formula	case	method	remark	result
LiF(100) surface	ligand transfer F* + Hhfac → hfac* + HF, which hands hfac to a top Li atom (originally bonded to 5 F), 1.18 nm² slab cell	ωB97M-V//r2SCAN+rVV10	not checked against measurements; the product has a lower form	energy of the separated products relative to the separated reactants 1.11 eV
amorphous La₂Hf₂O₇ network	reaction La-O + HCl → La-Cl + H-O of one molecule with one La-O bond, search over bonds of this kind, lowest result	rev-vdW-DF2 on r2SCAN+rVV10 geometries	the same calculation in r2SCAN+rVV10 missed its lab check on reaction energies; a learned potential made the glass; the search is unsure in glasses with a metal; the attacked bond doesn't fully break; the energy may include a settling of the glass	reaction energy relative to the gas-phase molecule and the pristine glass (negative = exothermic) -2.03 eV
conversion of adsorbed CH₃OH to adsorbed CH₃O plus adsorbed hydrogen on Ru(0001) covered beforehand by 2.9 TMM per nm²	1.02 nm² cell, tmm: trimethylenemethane	RPBE//rev-vdW-DF2	not checked against measurements	reaction energy E_rxn, non-interacting separate adsorbates 0.54 eV
surface reaction H₂O* → OH* + H* over Rh(211) in the presence of 1.7 adsorbed acac groups per nm²	1.78 nm² cell, acac: acetylacetonate	optB88-vdW//rev-vdW-DF2	not checked against measurements	reaction energy E_rxn, non-interacting separate adsorbates -0.24 eV
amorphous Si₂N₂O terminated with 1.7 NH₂, 3.4 OH and 3.4 NH groups per nm²	etch step (*NH)2(*O)SiF + HF(g) + NH3(g) → (*NH)2SiF2 + *OH + NH3(g) (HF breaking the Si-O back bond, with NH3 as the proton's relay), initial-state bond distances at the Si site: 1.59 Å to F, 1.64 Å to O, 1.69 and 1.71 Å to N, with the 1.64 Å bond breaking, surface cell of 1.18 nm²	r2SCAN+rVV10	not checked against measurements; its edge-sharing tetrahedra may be unusually reactive; one patch of a glass that a learned potential made; one site of one small amorphous model; the surface is metastable, as it has a lower form	E_rxn (non-interacting products minus non-interacting reactants) -0.84 eV; energy change on forming the adsorbed products from the separated reactants -1.22 eV; desorption energy of the gas-phase product 0.37 eV
AlH₂F(a) → AlH₂(a) + F(a) on the Al-terminated (100) face of NiAl	-	r2SCAN+rVV10//rev-vdW-DF2	this method puts whole depositions too far uphill	reaction energy E_rxn, non-interacting separate adsorbates -0.10 eV
amorphous WO₃ network	reaction W-O + H2 → W-H + H-O of one molecule with one W-O bond, at one 1.7 Å bond picked for a low product, with the attacked W bonded to 4 O, and the leaving O to 1 W	PBE0-D3(BJ) on r2SCAN+rVV10 geometries	the same calculation in r2SCAN+rVV10 missed its lab check on reaction energies; a learned potential made the glass; other bonds change too; its cells are open ones, with large voids; the search is unsure in glasses with a metal; reducing the cations instead may be far more favourable; the attacked bond doesn't fully break	reaction energy relative to the gas-phase molecule and the pristine glass (negative = exothermic) -0.59 eV
the reaction SiCH3* → CH3* + Si* on Pt(111)	-	optB88-vdW//rev-vdW-DF2	not checked against measurements	reaction energy E_rxn, non-interacting separate adsorbates 0.65 eV
amorphous InGaZnO₄ network	reaction Ga-O + NH3 → Ga-NH2 + H-O of one molecule with one Ga-O bond, at one 2 Å bond between the attacked Ga (bonded to 5 O) and the leaving O (bonded to 2 Ga and 2 In, at 93°, 100° and 121° to the bond), selected for its low transition state	r2SCAN+rVV10	this method missed its lab check on reaction energies; a learned potential made the glass; other bonds change too; the search is unsure in glasses with a metal; the attacked bond doesn't fully break	reaction energy relative to the gas-phase molecule and the pristine glass (negative = exothermic) 0.12 eV
CH₃CHCH₃* → CH₃CHCH₂* + H* step on the (101) face of Al/Cu-terminated θ-CuAl₂	-	optB88-vdW//rev-vdW-DF2	not checked against measurements	reaction energy E_rxn, non-interacting separate adsorbates 0.64 eV
the reaction CH3CNHCH* → CH3CNCH* + H* on Co/Si-terminated CoSi2(110)	-	rev-vdW-DF2	not checked against measurements	reaction energy E_rxn, non-interacting separate adsorbates 0.09 eV
amorphous GeS₂ network	reaction Ge-S + H2 → Ge-H + H-S of one molecule with one Ge-S bond, one site chosen for a low-lying TS, d(Ge–S) = 2.25 Å, ∠Ge–S–Ge = 104°, 4 S on the attacked Ge, 2 Ge on the leaving S	r2SCAN on r2SCAN+rVV10 geometries	the same calculation in r2SCAN+rVV10 missed its lab check on reaction energies; a learned potential made the glass; other bonds change too; includes a lasting rearrangement of the glass	reaction energy relative to the gas-phase molecule and the pristine glass (negative = exothermic) -0.04 eV
hydroxylated alpha-Al₂O₃ (0001) surface with 15.3 bridging OH groups per square nanometre	reaction O-AlMe(OiPr)* + O3 → O-AlMe(OCMe2-OOOH)* (oxidant's insertion; following O-H* + AlMe2(OiPr) → O-AlMe(OiPr)* + CH4; the grafted Al is bonded to one O and one OH of the surface), in-plane supercell area 1.37 nm²	RPBE//r2SCAN+rVV10	not checked against measurements	reaction energy from separated reactants to product -1.35 eV; energy of reaction from isolated reactants to product, at the best site identified -1.56 eV
AlH(CH₃)₂(ads) → Al(CH₃)₂(ads) + H(ads) on Al-terminated RuAl(100), CH₃-precovered at 6.5 nm⁻²	slab cell with a surface area of 1.07 nm²	RPBE//rev-vdW-DF2	this method puts whole depositions too far uphill; the layer rearranges into a higher form than its reference, and a lower one may exist; an adsorbed state may be short-lived	reaction energy E_rxn, non-interacting separate adsorbates 0.56 eV
otherwise clean Si(001)-2×1, strained by −1.5% in its plane	reaction SiH2Cl* → SiH2* + Cl* (decomposition of an adsorbed fragment; the group's Cl moves to a surface Si atom that is three or more bonds from its site, and its Si atom bonds to a surface Si atom that is two bonds from its site) at the two atoms of one dimer (Si-SiH2Cl and Si-Cl), 2.29 nm² cell	rev-vdW-DF2//r2SCAN+rVV10	not checked against measurements; a state with two lone dangling bonds may have a lower, spin-polarized form; the reference surface relaxed to a lower form	energy of the products relative to the reactants -0.25 eV
reaction AlH(CH3)2* → AlH(CH3)* + CH3* on Al/Sc-terminated Al3Sc(111) precovered with 2.5 (MeCp) per nm²	slab cell with a surface area of 2.03 nm²	rev-vdW-DF2	this method puts whole depositions too far uphill; the surface itself rearranges; the layer rearranges into a higher form than its reference, and a lower one may exist; may include a further rebuilding of the surface	reaction energy E_rxn, non-interacting separate adsorbates -0.13 eV
decomposition of chemisorbed or physisorbed CHC to surface-bound C2 and H on Si/Ti-terminated Ti₅Si₃(0001)	-	rev-vdW-DF2	not checked against measurements; the program warned about an electronic state; an adsorbed atom has sunk below the surface	reaction energy E_rxn, non-interacting separate adsorbates -1.42 eV
amorphous Si₄₀O₄₀N₁₈C₁₀H₁₄ cell representing SiOCN with 11 at.% H	reaction Si-O + H2S → Si-SH + H-O of one molecule with one Si-O bond, at one 1.68 Å bond picked for a low product, with the attacked Si bonded to 2 O, 1 N and 1 C, and the leaving O to 2 Si at an angle of 153° to the bond	PBE0-D3(BJ) on r2SCAN+rVV10 geometries	the same calculation in r2SCAN+rVV10 missed its lab check on reaction energies; the glass is a bond-switching model	reaction energy relative to the gas-phase molecule and the pristine glass (negative = exothermic) -0.45 eV
surface reaction Si₂H₆* + I* → SiH₃SiH₂* + HI* on ScSi(010) (setting c < a < b) with a mixed Sc/Si surface termination	-	RPBE//rev-vdW-DF2	not checked against measurements	reaction energy E_rxn, non-interacting separate adsorbates 2.09 eV
clean bixbyite Y₂O₃(111)	ligand transfer O* + NbCl5 → O-NbCl4* + Cl*, which hands Cl to a top Y atom (originally bonded to 5 O), 1.94 nm² slab cell	RPBE//r2SCAN+rVV10	not checked against measurements; the ligand ends on another atom	reaction energy relative to the separated reactants -2.70 eV; E_rxn at the lowest-energy site found, separated reactants → product -3.02 eV
cyclo[C(CH₃)(SiI₃)CHCHCHCH]* → cyclo[C(CH₃)(SiI₂)CHCHCHCH]* + I* step on ZrSi₂(021) (Si termination, axes c < a < b)	-	optB88-vdW//rev-vdW-DF2	not checked against measurements	reaction energy E_rxn, non-interacting separate adsorbates -1.36 eV
the reaction HCHO* → CH2* + O* on Ir(111) precovered with 7.8 Cl per nm²	1.03 nm² cell	optB88-vdW//rev-vdW-DF2	not checked against measurements; the layer rearranges into a higher form than its reference, and a lower one may exist; an adsorbed state may be short-lived; the search may have missed a lower arrangement of the layer	reaction energy E_rxn, non-interacting separate adsorbates 0.82 eV
HfF₃* dissociation to HfF₂* + F* over Si-terminated HfSi(210) (lattice constants b < c < a)	-	optB88-vdW//rev-vdW-DF2	this method puts whole depositions too far uphill	reaction energy E_rxn, non-interacting separate adsorbates 0.70 eV
WOCl₄* + Si* → WOCl₃* + SiCl* on Si-terminated tetragonal WSi₂(112) with a Si precoverage of 14.5 per nm²	slab cell with a surface area of 1.24 nm²	r2SCAN+rVV10//rev-vdW-DF2	this method puts whole depositions too far uphill; the surface itself rearranges; the layer rearranges into a lower form than its reference; the search may have missed a lower arrangement of the layer	reaction energy E_rxn, non-interacting separate adsorbates -1.05 eV
the reaction HI* → H* + I* on Al/Cu-terminated η2-CuAl(001) (axes b < c < a)	-	optB88-vdW//rev-vdW-DF2	not checked against measurements	reaction energy E_rxn, non-interacting separate adsorbates -1.85 eV
dissociation of adsorbed SiF₃I into adsorbed SiF₂I and F on Ni/Si-terminated NiSi(010) (b < a < c setting)	-	r2SCAN+rVV10//rev-vdW-DF2	not checked against measurements	reaction energy E_rxn, non-interacting separate adsorbates -1.21 eV
Si0.5Ge0.5(100)-(2×1), with one Cl on each dimer atom	etch step (*Ge)SiCl3 + *Ge-Cl → *Ge + *Ge + SiCl4(g) (SiCl4 leaving, with a neighbour's Cl; once the site has reacted with 2 Cl2), at the Si that starts bonded to Cl at 2.07, Cl at 2.07, Cl at 2.08, Cl at 2.68 and Ge at 2.55 Å, whose 2.55 Å bond breaks, 1.22 nm² cell	rev-vdW-DF2//r2SCAN+rVV10	not checked against measurements; includes the strain of a crowded layer; may include the relief of strain in an etched pit; one random arrangement of the alloy	E(adsorbed products) − E(reactants), before desorption -1.95 eV
reaction Hf(N(CH3)2)4(NH)* + H* → Hf(N(CH3)2)3(NH)* + HN(CH3)2* on Hf/N-terminated HfN(100)	-	r2SCAN+rVV10//rev-vdW-DF2	this method puts whole depositions too far uphill	reaction energy E_rxn, non-interacting separate adsorbates 0.50 eV
the reaction Al(CH3)3F* + WF5* → Al(CH3)2F* + W(CH3)F5* on W(110)	-	r2SCAN+rVV10//rev-vdW-DF2	this method puts whole depositions too far uphill; a pose with a barely broken bond is lower; a bond is so stretched that an adsorbate may be little more than its pieces	reaction energy E_rxn, non-interacting separate adsorbates 0.11 eV
the reaction CH3OH* → CH2OH* + H* on Mo(110) precovered with 7.1 CO per nm²	1.12 nm² cell	optB88-vdW//rev-vdW-DF2	not checked against measurements	reaction energy E_rxn, non-interacting separate adsorbates 0.09 eV
reaction H2* → 2 H* on Si-terminated IrSi(011) (axes b < a < c) precovered with 7.6 Si per nm²	slab cell with a surface area of 1.57 nm²	r2SCAN+rVV10//rev-vdW-DF2	not checked against measurements	reaction energy E_rxn, non-interacting separate adsorbates -1.23 eV
reaction H2* → 2 H* on Co/Si-terminated CoSi(100) precovered with 13.7 Si per nm²	slab cell with a surface area of 1.17 nm²	RPBE//rev-vdW-DF2	not checked against measurements	reaction energy E_rxn, non-interacting separate adsorbates -0.97 eV